{"compound": "BaCl6Mn", "space_group": "R-3", "method": "DFT-PBE", "largest atomic moment [μB]": 2.73, "magnetisation [T]": 0.00, "lead of parallel spins over the best other order [meV per magnetic atom]": -0.9}
{"compound": "wolframite-type FeMoO4", "space_group": "P2/c", "method": "DFT (r2SCAN)", "largest atomic moment [μB]": 3.61, "magnetisation [T]": 0.73, "size of the spin polarisation at Fermi level [%]": 100}
{"compound": "GdC4", "space_group": "C2/m", "method": "DFT (r2SCAN)", "largest atomic moment [μB]": 6.90, "lead of parallel spins over the best other order [meV per magnetic atom]": -20}
{"compound": "Mn2Ni2Sb", "space_group": "P3m1", "method": "DFT (r2SCAN)", "largest atomic moment [μB]": 3.90, "magnetisation [T]": 1.37, "size of the spin polarisation at Fermi level [%]": 100, "lead of parallel spins over the best other order [meV per magnetic atom]": 6}
{"compound": "IrNa4O4", "space_group": "Pmmm", "method": "DFT (r2SCAN)", "largest atomic moment [μB]": 1.02, "magnetisation [T]": 0.00, "lead of parallel spins over the best other order [meV per magnetic atom]": -46}
{"compound": "As4Li3V4", "space_group": "P4mm", "method": "DFT (r2SCAN)", "largest atomic moment [μB]": 1.17, "magnetisation [T]": 0.00, "size of the spin polarisation at Fermi level [%]": 0.0, "lead of parallel spins over the best other order [meV per magnetic atom]": -71}
{"compound": "AgPt3O6", "space_group": "Cmmm", "method": "DFT (r2SCAN)", "remark": "the magnetic order is undecided", "largest atomic moment [μB]": 0.24, "magnetisation [T]": 0.07, "size of the spin polarisation at Fermi level [%]": 31, "lead of parallel spins over the best other order [meV per magnetic atom]": 0.3}
{"compound": "Sc4Ir11B5", "space_group": "P4/m", "method": "DFT-PBE", "largest atomic moment [μB]": 0.22, "magnetisation [T]": 0.00, "size of the spin polarisation at Fermi level [%]": 0.0, "lead of parallel spins over the best other order [meV per magnetic atom]": 0.0}